krypton (space group Fm-3m), 1.5 GPa by revTPSS → calculated minimum direct band gap 7.901 eV [experiment: Kr (solid, Fm-3m) at ambient pressure: band gap 11.6 eV (single crystal)]
Sr2HfNbS6 (space group P4/mmm) by optB88-vdW → enthalpy of formation -1.9 eV atom⁻¹